DFT results

vdW-DF3-opt1 run on LaRh2Si2N in I4/mmm finished: mean density of states in a window of roughly ±0.2 eV centred on EF = 0.365 states/eV per atom
PBEsol+SOC run on titanium monosilicide (TiSi) in P4/mmm, at the lattice parameters of TiAl finished: mean density of states in a window of roughly ±0.2 eV centred on EF = 0.568 states/eV per atom
HSE06 hybrid DFT run on LaCoNiP2 in I-4m2, +1% (001) biaxial strain finished: mean density of states in a window of roughly ±0.2 eV centred on EF = 0.327 states/eV per atom, spin polarisation near the Fermi level = -5.59 %, max. atomic spin moment ms = 1.780 Bohr magnetons, ΔE vs. the undeformed cell = 1.772 meV atom⁻¹, average in-plane stress (tensile positive) = 1.738 GPa
HISS run on ordered In0.2Ga0.8Bi in I-4m2 finished: mean density of states in a window of roughly ±0.2 eV centred on EF = 0.020 states/eV per atom
optB88-vdW run on Sc2Si in Cmcm finished: mean density of states in a window of roughly ±0.2 eV centred on EF = 0.640 states/eV per atom
BEEF-vdW run on LaAg in Cmcm finished: mean density of states in a window of roughly ±0.2 eV centred on EF = 1.173 states/eV per atom, average electron speed at the Fermi level = 2.332 10⁵ m/s
SG4 run on AgCuAl in Cc finished: mean density of states in a window of roughly ±0.2 eV centred on EF = 0.289 states/eV per atom
r2SCAN meta-GGA run on Ca2Mg3Al in R-3m finished: mean density of states in a window of roughly ±0.2 eV centred on EF = 0.578 states/eV per atom, ħω_p (directional average) = 4.744 eV, Drude plasma frequency for light polarized in the basal plane = 4.424 eV, unscreened plasma frequency along c = 5.326 eV, direction-averaged resistivity scaling figure of merit (ρ0λ) = 14.44 10⁻¹⁶ Ω m², product of resistivity and electron mean free path in the ab plane = 15.93 10⁻¹⁶ Ω m²
vdW-DF3-opt2 run on beta1-Cu3Al in Fm-3m finished: mean density of states in a window of roughly ±0.2 eV centred on EF = 0.267 states/eV per atom, average electron speed at the Fermi level = 11.80 10⁵ m/s
r2SCAN meta-GGA run on LaCoRh in Imma, on the lattice of LaIrRh finished: mean density of states in a window of roughly ±0.2 eV centred on EF = 0.744 states/eV per atom, spin polarisation near the Fermi level = -19.10 %, max. atomic spin moment ms = 1.645 Bohr magnetons
DFT-LDA run on ScCdAg2 in P4mm finished: mean density of states in a window of roughly ±0.2 eV centred on EF = 0.661 states/eV per atom, average electron speed at the Fermi level = 4.005 10⁵ m/s
DFT-LDA run on Ca2La4Pb2ON in I4/mmm finished: mean density of states in a window of roughly ±0.2 eV centred on EF = 0.691 states/eV per atom
GGA-PBEsol run on Sc3Ru2Au in P4/mmm finished: mean density of states in a window of roughly ±0.2 eV centred on EF = 0.417 states/eV per atom, Voigt–Reuss–Hill shear modulus = 61.76 GPa, modulus of elasticity (Hill average) = 162.1 GPa, C11 = 250.6 GPa, C12 = 92.36 GPa, C13 = 97.61 GPa
r2SCAN meta-GGA run on tetragonal YC2 in I4/mmm, +2% biaxial strain in the (001) plane, other dimensions held finished: mean density of states in a window of roughly ±0.2 eV centred on EF = 0.252 states/eV per atom, average electron speed at the Fermi level = 9.440 10⁵ m/s, ΔE vs. the undeformed cell = 8.740 meV atom⁻¹, average in-plane stress (tensile positive) = 4.768 GPa
LDA (VWN) run on K6Hg3O in C2/m, at 1 GPa finished: mean density of states in a window of roughly ±0.2 eV centred on EF = 0.543 states/eV per atom
r²SCAN+SOC run on VIr3 in Pm-3m finished: mean density of states in a window of roughly ±0.2 eV centred on EF = 0.503 states/eV per atom